First-principles data

1. non-crystalline Ga-Zn oxide of metal composition Ga:Zn = 5:1, O atom (bonded to 3 Ga; 2.62 Å from the defect) at an O vacancy with one H 2.0 Å away (charge -1; as H on metal; the missing O was bonded to 3 Ga; the metals nearest to the vacant site are Ga at 1.2 Å, Ga at 1.5 Å, Ga at 2.9 Å, Ga at 3.3 Å and Ga at 3.5 Å): LAK on r²SCAN geometries (remark: such values missed their lab check; a learned potential made the glass; metals trap two of the electrons; includes a lasting rearrangement of the glass) nuclear quadrupole coupling constant C_Q of ¹⁷O 4.82 MHz
2. AlH(CH$_3$)$_2$* → Al(CH$_3$)$_2$* + H* on Ni-precovered Al/Ni-terminated NiAl(110) (22.4 Ni/nm²), simulation cell of 0.94 nm² in the surface plane: harmonic transition-state theory on RPBE//rev-vdW-DF2 (remark: the surface itself rearranges; the program warned about an electronic state; the layer rearranges into a higher form than its reference, and a lower one may exist; an adsorbed state may be short-lived; it may split as it lands) log10 of the rate constant of the forward reaction in s⁻¹ at 200 °C 5.4, log10 of the rate constant of the forward reaction in s⁻¹ at 300 °C 6.7, log10 of the rate constant of the forward reaction in s⁻¹ at 400 °C 7.7
3. non-crystalline In-Zn oxide of metal composition In:Zn = 2:1, Zn atom (bonded to 4 O at 1.95 to 2.07 Å), quenched structure 4, no defects: r²SCAN with semicore states (remark: such values missed their lab check; a learned potential made the glass) ⁶⁷Zn C_Q 21.9 MHz
4. reaction MoCp(CO)2(NO)* → Mo(CO)2(NO)* + (Cp)* on Mo(110) precovered with 6.8 O per nm², simulation cell of 1.75 nm² in the surface plane: optB88-vdW//rev-vdW-DF2 (remark: the same calculation in rev-vdW-DF2 missed its lab check on clean surfaces' barriers; an adsorbed state may be short-lived; DFT didn't follow the whole path; the saddle is mainly another motion than the bond's breaking) barrier height from the adsorbed reactant to the transition state 3.47 eV
5. P on Si's site with added H near the interface of Si2N2O on Si(001), 3.5 Å into the Si from interface 1: HSE06 (remark: one site in one model; shallow levels aren't counted) stable charge state q for E$_F$ = E$_V$ (Si) 2 e, thermodynamically stable charge state for E$_F$ at the Si CBM 1 e
6. intermediate in the aqueous oxidation of the Si-H bond of SiH2(CH3)-H (a cluster model of hydrogen-rich SiC or SiCO) by HO2⁻, 3 further explicit waters, etchant at 1 mol/L, multistep oxidation; at this point: adduct: B3LYP-D4/C-PCM Si(central)–H(leaving) bond length 1.544 Å, new Si–O bond length 2.114 Å, new bond–leaving group bond angle 176 °
7. gallium phosphide, O–N defect pair (O$_\text{P}$–N$_\text{P}$), charge -1, atom: Ga with 1 O at 2.02 Å, 2 P at 2.43 to 2.46 Å and 1 Ga at 2.62 Å, 2.0 Å from the defect: r²SCAN ΔSCF (remark: such values missed their lab check, which had only other elements; one k-point can split like atoms by about 0.3 eV) ΔBE(Ga 2p) vs. defect-free bulk -0.39 eV, Ga 2p initial-state CLS vs. defect-free bulk -0.48 eV, final-state contribution to the Ga 2p core-level shift relative to the perfect crystal 0.09 eV
8. reaction between surface-bound Ta(NH)I$_3$ and one hydrogen adatom to give Ta(NH)I$_2$ and HI, both adsorbed, on the N-terminated (10$\bar{1}$1) face of epsilon-phase TaN: RPBE//rev-vdW-DF2 (remark: this method puts whole depositions too far uphill; a pose with a barely broken bond is lower) reaction energy with each species adsorbed separately 0.74 eV
9. TiN(111) capped by a complete NH layer occupying the next N layer's sites, reaction N-H* + Ti(OiPr)4 → N-Ti(OiPr)3* + iPrOH (first ligand exchange), 0.93 nm² slab cell: rev-vdW-DF2//r²SCAN+rVV10 (remark: not checked against measurements) adsorption energy of the reactant before it reacts (negative values mean binding) -1.15 eV, ΔE$_{rxn}$ from the separated reactants to the separated products -0.11 eV, ΔE$_{rxn}$ from the separated reactants to the separated products, at the most favourable site found -0.76 eV, pre-desorption reaction energy, from separated reactants to adsorbed products -0.24 eV, desorption energy of the volatile product 0.13 eV
10. m-zirconia, As incorporated on the O sublattice (As$_\text{O}$), 3-fold O site, q = +5, relaxed to an off-site As_i–V_O-like geometry, no phonon–carrier scattering, defect density 1e20 cm⁻³, isotropic average: HSE06 (partly with r²SCAN force constants) + T-matrix and Boltzmann transport (remark: the same calculation in r2SCAN missed its lab check on dopants that give free carriers; the defect's scattering is probably a little low; the host's anharmonic force constants fit less well than usual) lattice thermal conductivity at room temperature with defect scattering from force-constant changes only 7.26 W m⁻¹ K⁻¹
11. bare SrO-terminated tetragonal SrTiO$_3$(001) after adsorption of 5.0 HCl per nm², lateral cell area of 1.21 nm²: r²SCAN+rVV10 (remark: a rebuilt layer, which a real surface needn't reach) HOMO level of the slab's upper half relative to vacuum -6.48 eV, conduction band minimum of the slab's upper half relative to vacuum -4.01 eV
12. substitutional S_Al at the coincidence boundary between Al$_3$Sc (111) and N-terminated wz-AlN (000$\bar{1}$), substituting at the Al site of greatest compression, areal density one solute per 1.16 nm², 4:13 cell matching, rotation angle 13.9°, AlN in-plane strains of 3.2% and 3.2%: r²SCAN (remark: not checked against measurements; an idealized interface, with no sites tried inside the AlN) energy change on moving the solute from a substitutional site in bulk Al$_3$Sc to the segregation site -0.73 eV
13. Sn at the Σ3 (112)[1-10] symmetric tilt grain boundary in fcc Ir, substituting for Ir, 2.76 solute atoms per nm²: PBEsol + SOC + Landauer transport (remark: the same calculation in r2SCAN missed its lab check on pure metals' clean boundaries; may not be converged) RA_doped − RA_clean 0.135 fΩ m², areal resistance 0.737 fΩ m², average electron reflection coefficient 58.4 %, ballistic Landauer conductance per unit area 0.7919 ×10¹⁵ S/m²
14. W in Pm-3n, Ta on W's site, the lowest of the inequivalent sites: optB86b-vdW on r²SCAN geometries (remark: not checked against measurements) solution energy of Ta relative to bulk Ta -0.25 eV
15. (101)-oriented alpha-cristobalite SiO$_2$ with a silanol number of 4.9 OH/nm2 (all single silanols), reaction O-ZrI3* + NH3 → O-ZrI2(NH2)* + HI (co-reactant's ligand exchange; following O-H* + ZrI4 → O-ZrI3* + HI; the grafted Zr is bonded to one O and one OH of the surface), periodic cell with a 1.63 nm² cross section: rev-vdW-DF2//r²SCAN+rVV10 (remark: r2SCAN+rVV10 missed its lab check on barriers) E$_a$ (from the adsorbed state) 1.73 eV, transition-state energy relative to the separated reactants 0.62 eV, reverse activation barrier E$_a$,r with respect to the adsorbed products 0.29 eV, effective activation barrier E$_{eff}$ (maximum height of any state above any preceding state, desorption included) 2.00 eV
16. bare Si(100), with buckled dimers (p(2×2)), band of the antisymmetric N-C stretch of CH3 bonded to N (mixed with the rock of CH3 bonded to N; the 2nd highest in wavenumber of 3 such; one mode per cell) at the reacting site after the step HfCp(NMe2)3 → Hf(C5H5)(NMe2)2* + NMe2*, 1.2 nm² cell: rev-vdW-DF2 (remark: the product may have lower forms) ⟨d⟩ of the stretching bonds 1.457 Å
17. Ru(CO)4 adsorbed on Ru(0001) precovered with 7.9 NH per nm², 1.02 nm² cell: RPBE//rev-vdW-DF2 (remark: the same calculation in rev-vdW-DF2 missed its lab check on clean surfaces; a ligand is bound by another atom than usual; the layer rearranges into a higher form than its reference, and a lower one may exist) binding energy to the surface (negative if bound) -0.81 eV
18. gaseous InH2(OH), name: dihydrido(hydroxo)indium: binary-encounter-Bethe (BEB) theory on G0W0 levels//ωB97X-D3(BJ) (remark: this method missed its lab check) maximum total ionisation cross section by electron impact 7.22 Å²
19. exchange reaction PtH(CH$_3$)(CO)$_2$(g) + BH$_3$(g) → PtH$_2$(CO)$_2$(g) + BH$_2$CH$_3$(g): ωB97X-D3(BJ) r(Pt–H) for the bond formed in the first product 1.60 Å, Mayer's bond order for the new platinum-hydrogen bond in the first-listed product 0.85, Hirshfeld partial charge on the Pt atom of the first product 0.11 e, B–C internuclear separation for the new bond in the second-listed product 1.56 Å, Mayer bond order between the newly bonded B and C atoms in the second product 1.16, Hirshfeld charge on B in the second product 0.18 e
20. 2H-tungsten diselenide, vacancy–O defect pair (V$_\text{Se}$–O$_\text{Se}$), 2H polytype, at the measured lattice, charge 0, C3v symmetry, local vibrational mode: the highest of 2: PBEsol harmonic vibrational frequency 556 cm-1
21. non-crystalline In-Ga oxide of metal composition In:Ga = 1:5, O atom (bonded to 3 Ga; 3.72 Å from the defect) at an O vacancy holding one H (charge +1; as H on metal; the missing O was bonded to 3 Ga; nearest metals Ga at 1.9 Å, Ga at 2.1 Å, Ga at 2.4 Å, Ga at 3.4 Å and Ga at 3.6 Å): r²SCAN (remark: such values missed their lab check; a learned potential made the glass; includes a lasting rearrangement of the glass) nuclear quadrupole coupling constant C_Q of ¹⁷O 7.06 MHz, EFG asymmetry parameter η 0.49
22. InGaZnO4 in P2/m, W on In's site next to interstitial O, with its cations ordered, on the In site with 6 O neighbours at a mean 2.19 Å, net spin 0 μB at charge +3 and 1 μB at charge +2, in a metastable form at charge +3: DD-r²SCAN (remark: a lower electronic state was found; one charge is never the lowest (negative U); such values missed their lab check) structural relaxation energy of the q = +3 state from the atomic positions of the q = +2 state 3.33 eV, Huang–Rhys factor for lattice relaxation after the charge-state change +2 → +3, evaluated in charge state +3 81, energy of the effective phonon mode at charge +3, 1D configuration coordinate for the +3/+2 transition 40 meV, structural relaxation energy of the q = +2 state from the atomic positions of the q = +3 state 1.41 eV, Huang–Rhys factor for lattice relaxation after the charge-state change +3 → +2, evaluated in charge state +2 40, energy of the effective phonon mode at charge +2, 1D configuration coordinate for the +3/+2 transition 32 meV
23. amorphous In-Ga-Zn oxide (In:Ga:Zn = 10:1:1), In atom (bonded to 6 O; 2.65 Å from the defect) at two interstitial H from a split H2 (charge 0; as one H on metal and a hydroxyl; the metals nearest to either H are In at 1.9 Å, In at 2.0 Å, In at 2.5 Å, In at 2.6 Å and In at 2.7 Å): LAK on r²SCAN geometries (remark: such values missed their lab check, which had only other elements; a learned potential made the glass) C_Q (e²qQ/h) of ¹¹⁵In -208 MHz
24. monoclinic hafnium oxide in P2$_1$/c, #14, Cu–Ba defect pair (Cu$_\text{i}$–Ba$_\text{Hf}$), charge 0, spin 1/2, about C1 symmetry, nucleus: O with 1 Cu at 1.91 Å, 2 Hf at 2.11 to 2.13 Å and 1 Ba at 2.55 Å, 1.91 Å from the atom with the most spin: r²SCAN on HSE06 geometries (remark: in a test radical the isotropic part was over 25% off the all-electron value) ¹⁷O A$_{iso}$ -32.8 MHz, A$_{dip}$(¹⁷O) (A∥ = A$_{iso}$ + 2A_dip) -18.6 MHz
25. ordered Hf$_{0.5}$Zr$_{0.5}$O$_2$ in Pc, #7, W–Mg defect pair (W$_\text{Hf}$–Mg$_\text{Hf}$), polar orthorhombic phase, Hf and Zr in alternate (001) planes, charge -2, spin 1, about C1 symmetry, nucleus: O with 1 W at 2.06 Å, 1 Hf at 2.13 Å and 1 Zr at 2.14 Å, 2.06 Å from the atom with the most spin: r²SCAN on HSE06 geometries nuclear quadrupole coupling constant of ¹⁷O 2.59 MHz, integrated spin magnetization in the atom's Voronoi volume 0.076 electrons
26. Si dangling bond (backed by two O and one Si) with added SH near the interface of SiO2 on Si0.75Ge0.25(110) strained to Si, 1.4 angstroms inside the SiO$_2$ (amorphous) from interface 1: HISS (remark: one site in one model; the site was built around H, so may be tight; a lower structure may be missing; its depth differs with its charge; not checked against measurements) passivation reaction energy (negative if exothermic) exchanging atoms with orthorhombic S8 and H2 molecules (Fermi level at mid-gap of Si0.75Ge0.25) -1.82 eV, passivation energy using H$_2$S, liberating 1/2 H$_2$, negative when exothermic, with E$_F$ at gap centre of Si$_{0.75}$Ge$_{0.25}$ -1.32 eV
27. dissociation of adsorbed SiH$_4$ into SiH$_3$* and H* on Rh(111) bearing 1.3 hexafluoroacetylacetonate per nm², 1.57 nm² cell, hfac: hexafluoroacetylacetonate: harmonic transition-state theory on optB88-vdW//rev-vdW-DF2 (remark: the same calculation in rev-vdW-DF2 missed its lab check on clean surfaces' barriers; no saddle, as the path falls straight to the products; further bonds break past the saddle) log10 of the site-normalized backward rate constant in s⁻¹ at unit coverages, 300 °C -7.0, log10(reaction probability per collision from the gas) at 300 °C, site blocking by the layer ignored -0.1
28. an extra Fe atom in amorphous HfO2, charge +1, Fermi level at mid-gap, mean over cells' lowest sites: HSE06 on r²SCAN geometries (remark: not checked against measurements; a learned potential made the glass; the glass settled further in some cells) insertion energy relative to an isolated Fe atom -2.92 eV
29. La$_2$O$_3$ in the amorphous state, reaction La-O + NH3 → La-NH2 + H-O of one molecule with one La-O bond, one site picked for a low TS, d(La–O) = 2.55 Å, CN(attacked La) = 6 O, CN(leaving O) = 4 La, ∠La–O–La = 89°, 94°, 122° to the bond: rev-vdW-DF2 on r²SCAN+rVV10 geometries (remark: barely checked against measurements; a learned potential made the glass; other bonds change too; probably about 0.2 eV too low, to judge by coupled cluster on molecules; the search is unsure in glasses with a metal; next to no barrier is left with zero-point energy; the attacked bond doesn't fully break) activation energy E$_a$ from the lowest-energy pre-reaction state at the bond 0.10 eV
30. aluminum nitride, Sr incorporated on the Al sublattice (Sr$_\text{Al}$), charge 0, spin 1/2, about Cs symmetry, nucleus: N with 4 Al at 1.85 to 1.90 Å, 2.73 Å from the atom with the most spin, mean of 2 alike: HSE06 ¹⁴N principal hyperfine coupling constant (smallest in magnitude) 1.03 MHz, intermediate-magnitude principal value of the ¹⁴N hyperfine tensor 1.04 MHz, largest-magnitude principal value of the ¹⁴N hyperfine tensor 10.3 MHz, core contribution to A$_{iso}$(¹⁴N) -2.92 MHz
31. diniobium nitride in P$\bar{3}$1m, #162, vacancy-mediated migration of Y, Nb sublattice, paired with V_Nb, rich limits at the elemental references or the onset of spontaneous vacancy formation, other compounds not considered: r²SCAN (remark: this method missed its lab check; diffusion in real samples may be far faster) Q with thermal equilibrium vacancies (Nb-rich limit) 6.21 eV, Q with thermal equilibrium vacancies (N-rich limit) 4.63 eV
32. the gas-phase protolysis Ga(CH3)3 + HN(CH3)2 → Ga(N(CH3)2)(CH3)2 + CH4: transition-state theory with Eckart tunneling on PBE0-D3(BJ)//ωB97X-D3(BJ) (remark: the same calculation in ωB97M-V missed its lab check on rates) log₁₀ of the rate coefficient in cm³ molecule⁻¹ s⁻¹ at 100 °C in the high-pressure limit -20.7, log₁₀ of the rate coefficient in cm³ molecule⁻¹ s⁻¹ at 200 °C in the high-pressure limit -19.5, log₁₀ of the rate coefficient in cm³ molecule⁻¹ s⁻¹ at 300 °C in the high-pressure limit -18.7, log₁₀ of the rate coefficient in cm³ molecule⁻¹ s⁻¹ at 400 °C in the high-pressure limit -18.0